At the M06-HF level, ordered Sc0.25Al0.75N [Amm2, no. 38] (C2 order) shows a calculated energy band gap of 9.60 eV.
At the rMS-RPBEl level, scandium thiophosphate [P-1, no. 2] (-1.5% biaxial strain in the (001) plane) shows a calculated energy band gap of 2.10 eV.
According to ωB97X, pyrite-type silicon(IV) oxide has a calculated energy band gap of 12.10 eV. Experiment gives SiO2 (quartz, P3121) a band gap of 9.0 eV (approximate).
According to HSE06 hybrid DFT, Y2Pt2O5 [P42/m, no. 84] has a calculated energy band gap of 3.40 eV.